Computed values

DFT-PBEsol gives yttrium scandium indium nitride (Y2ScInN4) (P2/m) (-1.5% (010) biaxial strain, out-of-plane dimension fixed) a lowest zone-center optical phonon frequency (negative if imaginary) of 116.4 cm-1.